## RuCl2(CO)3(ads) → RuCl(CO)3(ads) + Cl(ads) on Ru(0001) at a Cl precoverage of 3.9 nm⁻², 1.02 nm² of surface per periodic cell
optB88-vdW//rev-vdW-DF2 results
remark: the same calculation in rev-vdW-DF2 missed its lab check on clean surfaces' barriers; the layer rearranges into a higher form than its reference, and a lower one may exist
transition-state energy relative to the adsorbed reactant: 0.19 eV

## dissociation of adsorbed AlH(CH3)2 into adsorbed Al(CH3)2 and H on CH3-precovered Al/Ni-terminated NiAl(110) (7.5 CH3/nm²), 0.94 nm² of surface per periodic cell
rev-vdW-DF2 results
remark: this method missed its lab check on clean surfaces' barriers; the layer rearranges into a lower form than its reference; an adsorbed state may be short-lived; the layer has a lower arrangement that the search missed; counts from the reactant's rearranged layer; the top may be too high, as its layer is in a higher form than the reactant's
transition-state energy relative to the adsorbed reactant: 0.25 eV

## acac elimination, SiI2OC(CH3)(CHC(CH3)(O))* → acac* + SiI2*, on Sc/Si-terminated ScSi(010) (c < a < b axis convention), acac: acetylacetonate
rev-vdW-DF2 results
remark: this method missed its lab check; only an estimate, as no saddle converged; a reactant or product has no intact minimum; further bonds break past the saddle
transition-state energy relative to the adsorbed reactant: 0.30 eV

## decomposition of SiH3CH3* to CH3* + SiH3* on t-MoSi2(112) with Si termination and a precoverage of 8.1 Cl/nm², 1.24 nm² of surface per periodic cell
RPBE//rev-vdW-DF2 results
remark: the surface itself rearranges; the layer has a lower arrangement that the search missed; the layer rearranges into a higher form than its reference, and a lower one may exist; may include a further rebuilding of the surface; the reactant is unbound in this method, so this means little
transition-state energy relative to the adsorbed reactant: 3.43 eV

## the reaction HCHO* → HCO* + H* on Ir(111) precovered with 2.5 Me-amd per nm², 1.61 nm² cell, Me-amd: N,N'-dimethylacetamidinate
RPBE//rev-vdW-DF2 results
transition-state energy relative to the adsorbed reactant: 0.11 eV
reverse barrier referenced to the products adsorbed separately: 0.67 eV

## bond scission of adsorbed CH3NH2 that gives CH3NH* and H* on platinum (111)
RPBE//rev-vdW-DF2 results
transition-state energy relative to the adsorbed reactant: 1.35 eV
apparent activation barrier, referenced to the gas-phase reactant: 0.70 eV

## reaction Co(acac)3* → Co(acac)2* + acac* on Co/Si-terminated CoSi(100) precovered with 2.6 CH3 per nm², 1.56 nm² cell, acac: acetylacetonate
optB88-vdW//rev-vdW-DF2 results
remark: the same calculation in rev-vdW-DF2 missed its lab check on clean surfaces' barriers; the surface itself rearranges; DFT didn't follow the whole path; an earlier saddle may be higher
transition-state energy relative to the adsorbed reactant: 1.16 eV

## *CH3N(CH2)CH2CH2N → *CH2N(CH2)CH2CH2N + *H on the Co/Si-terminated CoSi2(110) facet
RPBE//rev-vdW-DF2 results
transition-state energy relative to the adsorbed reactant: 1.27 eV